Simulation summary

amorphous InGaZnO4 of low density (4.75 g/cm³), O atom (bonded to 3 In and 1 Zn; 3.64 Å from the defect) at interstitial H (charge -1; as a hydroxyl; nearest metals Zn at 2.3 Å, In at 2.6 Å, In at 2.7 Å, In at 2.8 Å and Ga at 2.9 Å)
functional: LAK on r2SCAN geometries
remark: such values missed their lab check; a learned potential made the glass; metals trap two of the electrons, and in HSE06 such forms are almost never as stable as charge +1; includes a lasting rearrangement of the glass; the sign means little, as η is near 1
¹⁷O QCC (C_Q): 1.73 MHz